Simulation summary

K2H6PbO6 (R-3) by MACE-MPA-0 (machine-learned potential) (remark: doubtful: it relaxed to a cell whose proportions differ from the given one's by over 8%) => average volume per atom 11.8 A^3/atom
SrZrO3 (C2/m, monoclinic) by r2SCAN => ε(0) 13.1 [observed: SrZrO3 (Pnma): static permittivity 31 (ceramic, at 9 GHz, wet-process (coprecipitated) powder)]
Al4Ga2Sb5As (R3) by PBEsol (remark: doubtful) => mean high-frequency relative permittivity 12.82, mean long-wavelength refractive index 3.580
MoSiGe (P3212, trigonal), under an applied pressure of 6 GPa by r2SCAN => lowest zone-center optical phonon frequency (negative if imaginary) 157.9 1/cm
GaAlBSb3 (C2221) by r2SCAN => average volume per atom 25.0 A^3/atom
vacancy-ordered double perovskite Cs2PbCl6 (Fm-3m, cubic) by GW (G0W0@r²SCAN) => calculated lowest direct bandgap 3.785 eV
NaSnI3 (Cmc21, orthorhombic) by r2SCAN (remark: doubtful: it includes the strain energy of another functional's geometry) => heat of formation -1.04 eV per atom
AgHg2AlS4 (I-42m, tetragonal) by HSE06 => calculated lowest direct bandgap 1.601 eV
Mg2Ag6B (Fm-3m, cubic) by HSE06 => density of electronic states g(E) within roughly 0.2 eV on either side of the Fermi level 0.220 states/eV per atom
MgCdPd3Si (R3m, rhombohedral), uniaxial [1-100] strain of -1.6% by PBEsol => lowest zone-center optical phonon frequency (negative if imaginary) -42.08 1/cm
YFe2Ga2C (P4/mmm, tetragonal), biaxially strained by +1.5% in the (001) plane by r2SCAN => average volume per atom 13.7 A^3/atom
ordered Ta0.5Nb0.5Mo (F-43m, cubic) by r2SCAN => mass per unit volume 11.62 g cm⁻³, average distance from each atom to its closest neighbor 2.785 Å, a-axis length 6.432 Å, shortest distance between molybdenum and a neighbouring atom 2.785 Å
Pb5Sn3Se8 (R-3m, rhombohedral), lattice parameters set to Cd5Sn3Se8 values by PET-OMat-S (machine-learned potential) => lowest zone-center optical phonon frequency (negative if imaginary) 33.38 1/cm
Cd4HgS4Te (Imm2, orthorhombic), biaxially strained by -2% in the (001) plane by r2SCAN => average volume per atom 27.0 A^3/atom
SrLaAgSe3 (C2/m, monoclinic) by PET-OMAD-S (machine-learned potential) => Voigt–Reuss–Hill shear modulus 16.91 GPa, VRH Young's modulus 44.47 GPa, VRH Poisson's ratio 0.315, polycrystalline longitudinal sound velocity 3.284 km s⁻¹, transverse wave speed cT in a polycrystalline solid 1.708 km s⁻¹, θD from elastic constants 189.0 K
AuCoP (P4/nmm, tetragonal) by r2SCAN => average volume per atom 14.0 A^3/atom
NbWTiO9 (P3m1, trigonal) by PET-OMat-S (machine-learned potential) => lowest zone-center optical phonon frequency (negative if imaginary) -54.34 1/cm
LaScRhSi2 (I-4m2, tetragonal) by LDA => density of electronic states g(E) within roughly 0.2 eV on either side of the Fermi level 0.500 states/eV per atom
VTa2 (P-3m1, trigonal), lattice parameters set to VMo2 values by r2SCAN => ρ(300 K) 20.4 μΩ-cm
CdZn2STe2 (C222, orthorhombic) by SOGGA => density of electronic states g(E) within roughly 0.2 eV on either side of the Fermi level 0.017 states/eV per atom
Ti2Ru3Al (P4/mmm, tetragonal) by MS-PBEl => density of electronic states g(E) within roughly 0.2 eV on either side of the Fermi level 0.431 states/eV per atom
RbCsI2O6 (Pm, monoclinic) by PBEsol => calculated band-gap energy 2.53 eV
RbKZnSn (P21/m, monoclinic), biaxially strained by +3.6% in the (001) plane by HSE06 => E_strained − E_unstrained 4.156 meV atom⁻¹, mean in-plane stress σ∥ (positive = tensile) 0.476 GPa
BeAl2Te4 (I-4, tetragonal) by r2SCAN => lowest zone-center optical phonon frequency (negative if imaginary) 74.95 1/cm, κl,avg (300 K) 9.769 W/mK, phonon thermal conductivity perpendicular to the c-axis at 300 K 9.734 W/mK, lattice thermal conductivity parallel to c (300 K) 9.841 W/mK, average κL at 300 K (isotopically pure) 10.62 W/mK
MnCo2Al3 (Cmmm, orthorhombic) by PBEsol+DMFT (remark: not the ground state) => maximum long-time d-shell magnetic moment in the paramagnetic phase 1.994 μ_B, maximum equal-time d-shell moment 2.609 μ_B, quasiparticle mass enhancement 2.981
KHSe (R3m) by HSE03 => bulk modulus B0 13 GPa
BeLiAgGeS4 (I-4, tetragonal) by PBEsol => Voigt–Reuss–Hill shear modulus 26.14 GPa, VRH Young's modulus 68.87 GPa, second-order elastic constant C11 83.52 GPa, second-order elastic constant C12 58.45 GPa, second-order elastic constant C13 46.38 GPa
Pd4CuGaAs (P4/mmm, tetragonal) by SevenNet-0 (machine-learned potential) (remark: without LO-TO splitting) => highest phonon wavenumber at q = 0 (without LO–TO splitting) 185 1/cm
CdZn3Se2Te2 (R3m, rhombohedral), +2.25% strain along [11-20], no Poisson relaxation by r2SCAN => E_strained − E_unstrained 3.470 meV atom⁻¹, uniaxial stress (tension positive) 1.779 GPa
Cu2ZnIn2Se4S (Cm) by HSE06 => electron band mass 0.11 m₀
GaAlPAs (R3m), -3% uniaxial strain along [0001], other dimensions held by SCAN0 => calculated band-gap energy 2.76 eV
YGaAl2N4 (Pmm2, orthorhombic) by r2SCAN => ε(0) 10.5